r2SCAN meta-GGA gives the (21-30) surface of Hf5Pd3 in P63/mcm a surface formation energy of 1.89 J/m2.
r2SCAN+rVV10 predicts that the (310) ZnInSnN3 surface in Cc (remark: may be polar) has a surface formation energy of 1.84 J/m2.